Compound	Space group	Case	Theory	Remark	Result
Nd2Ti3O9	Cm	-	DFT (r2SCAN)	-	V/N 12.3 Å3/atom
rhombohedral Fe2Cr3O12(01-12) surface	R-3, rhombohedral	-	r2SCAN+U+rVV10	-	E_surf 0.36 J m-2
orthorhombic Ca2LaCd2Ge2O8(AsO4)	Ibca, orthorhombic	-	hybrid DFT (HSE06)	-	calculated bandgap energy 3.94 eV
BaSc2Te4	Pnma	(100) surface	the study of adsorption in HSE06 (starting from r2SCAN's structures)	-	HSE06 adsorption energy of CO -0.54 eV
monoclinic Mg27Cd8PoTe36	Pm, monoclinic	-	HSEsol	-	density 4.38 g/cm3; decomposition energy ΔEd (compound minus competing phases) 23 meV atom⁻¹
orthorhombic Pb3Ru3O10	Imm2, orthorhombic	-	DFT (r2SCAN)	-	G-modulus 86 GPa; tensile modulus 215 GPa
rhombohedral CuZr2N2S2	R3m, rhombohedral	-	DFT (r2SCAN)	-	bulk elastic modulus 130 GPa
tetragonal ZnAl2SnAs4(102) surface	I-42m, tetragonal	-	r2SCAN+rVV10	-	E_surf 0.91 J m-2
rhombohedral Bi3SbTe6	R-3m, rhombohedral	-	hybrid DFT (HSE06)	-	calculated bandgap energy 0.71 eV
V4Mo3Tc	I4/mmm	(314) surface	DFT (r2SCAN)	-	E_surf 3.23 J m-2
orthorhombic YCoSi2(151) surface	Cmcm, orthorhombic	no spin	DFT (r2SCAN)	-	E_surf 1.70 J m-2
rhombohedral Li2VCl6	R-3, rhombohedral	bands: r2scan	DFT (r2SCAN)	-	energy width W of the d bands nearest the Fermi level 0.33 eV; dominant hopping parameter t for the frontier d bands 0.036 eV; variation in orbital energy among the frontier d orbitals 0.02 eV
triclinic ordered In0.5Al0.5N	P1, triclinic	Zr substitutional on Al (ZrAl)	a hydrogen-like model (on r2SCAN+rVV10's band mass)	a hydrogen-like estimate	ionisation energy ΔED of the zirconium donor 0.03 eV; deepest defect level measured from the nearest band edge 0.03 eV
Li4Ca4Sb3As	Pmn21	-	hybrid DFT (HSE06)	-	calculated bandgap energy 1.33 eV
triclinic Li3Nb2WO6(001) surface	P-1, triclinic	-	DFT (r2SCAN)	-	workfunction 5.23 eV
triclinic V2Mo2O11	P-1, triclinic	-	r2SCAN+rVV10	-	formation energy per atom -2.26 eV per atom
LiTi2Ir	P4/nmm	-	DFT-PBEsol	-	formation energy per atom -0.34 eV per atom
tetragonal Ba3Ta4O12	P4/mmm, tetragonal	-	DFT (r2SCAN)	-	V/N 13.8 Å3/atom
Pb3CuRu4O14	R-3m	neutral O vacancy, O-rich	DFT-PBEsol	-	ΔEf 0.85 eV
monoclinic tritin tetroxide (Sn3O4)	P2_1/c, monoclinic	-	r2SCAN+rVV10	-	total magnetic moment per atom 0.00 μB/atom
Y8Rh3Pd21	P-6m2	-	DFT (r2SCAN)	-	bulk elastic modulus 140 GPa
Ag2S2O7	C2/c	-	r2SCAN+rVV10	-	formation energy per atom -1.12 eV per atom
GeSi3C4	P63mc	-	DFT (r2SCAN)	-	calculated bandgap energy 2.69 eV
rhombohedral Mg3Mo7O24	R-3c, rhombohedral	-	r2SCAN+U	-	G-modulus 22 GPa; tensile modulus 55 GPa